Computed values

Q: What does PBE give for a Ga substitutional on Al (6-fold site) in theta-Al$_{2}$O$_{3}$ (1 in 12)?
A: The substitution energy is 3.06 eV.